r²SCAN run on low-density non-crystalline InGaZnO4 (mass density 5.24 g/cm³), O atom (bonded to 1 In, 1 Ga and 1 Zn; 3.18 Å from the defect) at an O vacancy holding one H (charge +1; as H on metal; the missing O was bonded to 2 In and 1 Ga; nearest metals Ga at 1.8 Å, In at 2.3 Å, In at 2.4 Å, Ga at 3.3 Å and In at 3.4 Å) (remark: not checked against measurements; a learned potential made the glass; without the cell's charged background, about 0.2 eV higher per unit of positive charge; with the core hole its sign may differ) finished: O 1s binding energy shift without final-state effects, relative to the O average in the defect-free film = 0.30 eV, ΔE_B(O 1s, initial state) with respect to the same site in the defect-free cell = 0.43 eV